{"formula": "Pca2₁ HfO₂ with 6.25% Y on cation sites and 3.12% H on anion sites", "case": "no applied stress, random alloy modelled by one Hf₃₀Y₂O₆₂H₂ SQS, single-domain, axis convention: 1 the longest axis, 3 parallel to P on the fluorite-referenced branch", "xc": "DFT-HSE06", "remark": "not checked against measurements", "elastic constant C11 [GPa]": 364, "elastic constant C22 [GPa]": 407, "elastic constant C33 [GPa]": 402, "elastic constant C23 [GPa]": 131, "elastic constant C13 [GPa]": 104, "elastic constant C12 [GPa]": 139}
{"formula": "Se-substituted polar orthorhombic HfO₂ (Pca2_1) with Se on 6.25% of the anion sites", "case": "0 GPa, relaxed Hf₃₂O₆₀Se₄ supercell, single domain, 1-axis on the long axis, 3-axis on the polarization vector as defined from cubic fluorite", "xc": "DFT-PBEsol", "remark": "not checked against measurements", "elastic constant C11 [GPa]": 328, "elastic constant C22 [GPa]": 295, "elastic constant C33 [GPa]": 308, "elastic constant C23 [GPa]": 130, "elastic constant C13 [GPa]": 109, "elastic constant C12 [GPa]": 183}
{"formula": "HfO₂:Be (Pca2₁, 3.12% cation-site substitution, 1.56% of O sites vacant for charge balance)", "case": "(111) thin film under -2% epitaxial strain, equal biaxial, one Hf₃₁BeO₆₃ SQS supercell, single-domain, Cartesian 1 along the longest lattice vector of the polar cell, 3 along +P with fluorite as the zero of polarization", "xc": "r²SCAN+rVV10", "remark": "not checked against measurements", "elastic constant C11 [GPa]": 426, "elastic constant C22 [GPa]": 408, "elastic constant C33 [GPa]": 376, "elastic constant C23 [GPa]": 137, "elastic constant C13 [GPa]": 138, "elastic constant C12 [GPa]": 180}
{"formula": "ZrO₂ (polar orthorhombic, No. 29) doped with Mg and Mo on 6.25% and 6.25% of the cation sites respectively", "case": "no applied stress, random alloy modelled by one Zr₂₈Mg₂Mo₂O₆₄ SQS, single-domain, axis convention: 1 the longest axis, 3 parallel to P on the fluorite-referenced branch", "xc": "DFT-PBEsol", "remark": "not checked against measurements", "elastic constant C11 [GPa]": 307, "elastic constant C22 [GPa]": 347, "elastic constant C33 [GPa]": 343, "elastic constant C23 [GPa]": 114, "elastic constant C13 [GPa]": 88, "elastic constant C12 [GPa]": 118}
{"formula": "Pca2₁ ZrO₂ with 6.25% Sc on cation sites and 3.12% Cl on anion sites", "case": "no applied stress, random alloy modelled by one Zr₃₀Sc₂O₆₂Cl₂ SQS, single-domain, axis convention: 1 the longest axis, 3 parallel to P on the fluorite-referenced branch", "xc": "DFT-PBEsol", "remark": "not checked against measurements", "elastic constant C11 [GPa]": 348, "elastic constant C22 [GPa]": 350, "elastic constant C33 [GPa]": 334, "elastic constant C23 [GPa]": 114, "elastic constant C13 [GPa]": 98, "elastic constant C12 [GPa]": 137}
{"formula": "AlN (wurtzite), Sr content 25% and Ge content 25% of cation sites", "case": "single-domain, fully relaxed Al₂₄Sr₁₂Ge₁₂N₄₈ supercell, one special quasi-random structure", "xc": "DFT (LDA)", "remark": "not checked against measurements", "elastic constant C11 [GPa]": 234, "elastic constant C12 [GPa]": 117, "elastic constant C13 [GPa]": 90, "elastic constant C33 [GPa]": 248, "elastic constant C44 [GPa]": 68}
{"formula": "ZrO₂ (polar orthorhombic, No. 29) doped with Ga and V on 3.12% and 3.12% of the cation sites respectively", "case": "no applied stress, random alloy modelled by one Zr₃₀GaVO₆₄ SQS, single-domain, axis convention: 1 the longest axis, 3 parallel to P on the fluorite-referenced branch", "xc": "DFT-HSE06", "remark": "not checked against measurements", "elastic constant C11 [GPa]": 275, "elastic constant C22 [GPa]": 383, "elastic constant C33 [GPa]": 385, "elastic constant C23 [GPa]": 128, "elastic constant C13 [GPa]": 80, "elastic constant C12 [GPa]": 108}
{"formula": "polar orthorhombic (Pca21) ZrO2 with Ba on 3.12% of the cation sites and Mo on 3.12% of the cation sites", "case": "stress-free, one quasi-random Zr30BaMoO64 cell, single domain, axis 1 the long one and 3 along the polarization as counted from fluorite", "xc": "r²SCAN+rVV10", "remark": "not checked against measurements", "elastic constant C11 [GPa]": 290, "elastic constant C22 [GPa]": 353, "elastic constant C33 [GPa]": 331, "elastic constant C23 [GPa]": 121, "elastic constant C13 [GPa]": 80, "elastic constant C12 [GPa]": 115}
{"formula": "polar orthorhombic (Pca21) ZrO2 with Sr on 3.12% of the cation sites, compensating vacancies on 1.56% of the O sites and uncompensated vacancies on 1.56% of the O sites", "case": "stress-free, one quasi-random Zr31SrO62 cell, single domain, axis 1 the long one and 3 along the polarization as counted from fluorite", "xc": "DFT-PBEsol", "remark": "not checked against measurements", "elastic constant C11 [GPa]": 343, "elastic constant C22 [GPa]": 345, "elastic constant C33 [GPa]": 340, "elastic constant C23 [GPa]": 117, "elastic constant C13 [GPa]": 111, "elastic constant C12 [GPa]": 139}
{"formula": "HfO₂ (polar orthorhombic, No. 29) doped with Al and Mo on 6.25% and 3.12% of the cation sites respectively", "case": "no applied stress, random alloy modelled by one Hf₂₉Al₂MoO₆₄ SQS, single-domain, axis convention: 1 the longest axis, 3 parallel to P on the fluorite-referenced branch", "xc": "r²SCAN+rVV10", "remark": "not checked against measurements", "elastic constant C11 [GPa]": 326, "elastic constant C22 [GPa]": 392, "elastic constant C33 [GPa]": 396, "elastic constant C23 [GPa]": 126, "elastic constant C13 [GPa]": 90, "elastic constant C12 [GPa]": 117}
{"formula": "Pca2₁ HfO₂ with 12.5% V on cation sites and 6.25% N on anion sites", "case": "no applied stress, random alloy modelled by one Hf₂₈V₄O₆₀N₄ SQS, single-domain, axis convention: 1 the longest axis, 3 parallel to P on the fluorite-referenced branch", "xc": "DFT-r2SCAN", "remark": "not checked against measurements", "elastic constant C11 [GPa]": 236, "elastic constant C22 [GPa]": 383, "elastic constant C33 [GPa]": 356, "elastic constant C23 [GPa]": 133, "elastic constant C13 [GPa]": 57, "elastic constant C12 [GPa]": 115}
{"formula": "wurtzite Zn0.67Mg0.33O with Be on 4.17% of the cation sites", "case": "stress-free, one quasi-random Zn30Mg16Be2O48 cell, single domain", "xc": "DFT-PBEsol", "remark": "not checked against measurements", "elastic constant C11 [GPa]": 201, "elastic constant C12 [GPa]": 115, "elastic constant C13 [GPa]": 103, "elastic constant C33 [GPa]": 194, "elastic constant C44 [GPa]": 42}